Calculated properties

1. YAuAl (Pnma): r²SCAN density 8.362 g/cm³, mean distance to the nearest neighbour 2.752 Å, lattice constant a 7.183 Å, lattice constant b 4.466 Å, lattice constant c 7.747 Å, mean distance from Y to its 16 nearest neighbours 3.332 Å